When cubic Nb6AlTe in Pm-3, No. 200 is calculated with r2SCAN, the reflection dip wavelength λ_dip is 540 nm and the reflectivity at the dip is 54 %.
When BaSrV4N8 in P-31m is calculated with r2SCAN, the C11 is 188 GPa, the C12 is 80.2 GPa, the C13 is 53.4 GPa, the C33 is 128 GPa, the C44 is 40.9 GPa and the C15 is -7.6 GPa.
When Y4CoPd in C2/c is calculated with r2SCAN, the net spin moment is 0.0 Bohr magnetons per atom.
We ran r2SCAN shifted to the HSE06 gap on tetragonal Ra3In2O6 in I4/mmm, No. 139 and found that its RI (long-wavelength limit) is 2.03, its optical dielectric constant is 4.13, its RI at 589 nm is 2.15, its double refraction at long wavelengths is 0.051, its birefringence at a wavelength of 589 nm is 0.077 and its optical absorption edge at 1 μm⁻¹ (direct transitions only) is 2.49 eV.
We ran r2SCAN+rVV10 on rhombohedral NaSn2As2 in R-3m, No. 166 and found that its ρ_calc is 5.35 g/cm^3.
We ran r2SCAN+rVV10 on La6As3P2Te in C2/m and found that its CIE 1976 lightness is 63, its redness (a*) is 2, its color parameter b* is 0.00 and its CIELAB chroma C* is 2.
We ran r2SCAN on CsCaPdF6 in Imma and found that its Cs 5p orbital occupancy per atom is 6.0, its occupied Cs 5p band centre relative to the VBM is -6.30 eV, its Pd 4d orbital occupancy per atom is 7.9, its occupied Pd 4d band centre relative to the VBM is -3.01 eV, its F 2p orbital occupancy per atom is 5.7 and its occupied F 2p band centre relative to the VBM is -3.65 eV.
We ran HSE06 on monoclinic CrF3 in C2/m, No. 12 and found that its computed E_g is 5.3 eV.
When hexagonal Ba3ZnTiWO9 in P6_3mc, No. 186 is calculated with HSE06, the computed E_g is 4.4 eV.
We ran r2SCAN+rVV10 on tetragonal Sr4PbCl10 in I4/m, No. 87 and found that its nearest-neighbour bond length d(Pb–Cl) is 3.01 Å and its nearest-neighbour bond length d(Sr–Cl) is 3.01 Å.
When CsTl2MgF5 in Immm is calculated with r2SCAN, the energy above the convex hull is 6 meV atom⁻¹, the E_coh is 4.00 eV/atom, the ρ_calc is 6.46 g/cm^3 and the energy of formation including the spin-orbit interaction is -2.739 eV/atom.
When cubic HfMoFe4 in F-43m, No. 216 is calculated with r2SCAN, the formation energy is 0.0 eV/atom.